Simulation summary

Formula & Space group & Case & Theory & Remark & Result \\
\hline
tetragonal zirconia & - & +1.2% biaxial strain in the (001) plane & rigid-ion Morse (force field) & doubtful & total energy per atom referenced to zero strain 7.216 meV per atom; avg. in-plane stress (+ = tension) 8.563 GPa \\
HfTiCSi & Pmn2$_{1}$, orthorhombic & +1.2% biaxial strain in the (001) plane & SCAN & - & DOS within ~0.2 eV of E$_{F}$ 0.458 states/eV per atom; total energy per atom referenced to zero strain 4.549 meV per atom; avg. in-plane stress (+ = tension) 4.241 GPa \\